Simulation summary

CaSr₂BaTe₄ (space group P2/m, No. 10) ((100) in-plane biaxial strain of +1%, no out-of-plane cell relaxation) was studied in DFT-PBEsol (remark: without LO-TO splitting), where its highest optical phonon frequency at Γ equals 163 cm⁻¹.